[HISS] O vacancy with Mg in place of Hf beside it near the interface of monoclinic HfO2(001) on amorphous SiO2, at a depth of 0.7 Å in monoclinic HfO2 from interface 1 (remark: one site in one model; one charge is only metastable; the same calculation in HSE06 missed its lab check): Fermi level above the monoclinic HfO2 VBM at which charge states -1 and -2 have equal formation energy = 6.80 eV